DFT results

1. single Rh adatom at an A-type step on Rh(111) with 50% Al in the edge row, at every other site: transition-state theory on r2SCAN+rVV10 with PBEsol's prefactor (remark: this method missed its lab check on barriers; the slab's magnetism may be an artefact; the added element's arrangement is assumed) rate constant k(25 °C) per path for terrace hops 9.5e+09 s⁻¹, rate constant k(100 °C) per path for terrace hops 2.8e+10 s⁻¹, rate constant k(250 °C) per path for terrace hops 9.5e+10 s⁻¹
2. single Cu adatom at an A-type step on Cu(111) with 50% Ge in the edge row, at every other site: transition-state theory on PBEsol with r2SCAN+rVV10's prefactor (remark: the same calculation in r2SCAN+rVV10 missed its lab check on barriers; the added element's arrangement is assumed) rate constant k(25 °C) per path for terrace hops 7.2e+10 s⁻¹
3. isolated Ru adatom at the A step of stepped Ru(0001), the step having a square microfacet and Bi in every third edge site: transition-state theory on RPBE with PBEsol's prefactor (remark: the same calculation in r2SCAN+rVV10 missed its lab check on barriers; the adatom is metastable, as it's lower once it enters or rearranges the surface; functionals disagree on its spin; the added element's arrangement is assumed) rate constant k(25 °C) per path for terrace hops 8.0 s⁻¹, rate constant k(100 °C) per path for terrace hops 1700 s⁻¹, rate constant k(250 °C) per path for terrace hops 770000 s⁻¹, rate constant k(400 °C) per path for terrace hops 2.3e+07 s⁻¹